ordered Mg0.25Zn0.75O [P-43m] | DFT (r2SCAN) | magnetic moment 0.0 μB/atom
Fe4RhSi [P4/mmm] | DFT (r2SCAN) | formation energy -0.2 eV atom⁻¹
Ra10(PO4)6S [P-3] | DFT (r2SCAN) | formation energy -3.0 eV atom⁻¹
tetragonal sodium tetrathiophosphate [P-42_1c] | DFT (r2SCAN) | formation energy -1.1 eV atom⁻¹
stannite CZSiS | DFT (r2SCAN) | largest eigenvalue of κ_lat (r2SCAN, phonon BTE, T = 300 K) 7.82 W/(m·K)
Bi4Te3S3 [R3m], temperature: 600, bands: hse06, doping: 20 | Boltzmann transport at a constant relaxation time (r²SCAN's bands fitted to HSE06's, with spin-orbit coupling) | n-type Seebeck coefficient S (CRTA, n = 10²⁰ cm⁻³, T = 600 K) -80 uV/K | inertial (conductivity) effective mass at 600 K with 10²⁰ electrons/cm³ 0.60 m₀ | Fermi surface complexity factor at 600 K for an electron concentration of 10²⁰ cm⁻³ 0.4 | maximum n-type power factor at 600 K (τ = 10 fs) 2.9 μW/(cm K²) | best-axis power factor S²σ at optimal electron doping at 600 K for a relaxation time of 10 fs 4.7 μW/(cm K²) | n-type power factor anisotropy at 600 K (best-axis peak over worst-axis value at the same doping) 47.9
stannite Cu2ZnSiTe4 [I-42m] | DFT (r2SCAN) | bulk modulus 57 GPa
Sb3AsS6 [Pmn21] | r²SCAN+rVV10 | bulk modulus 28 GPa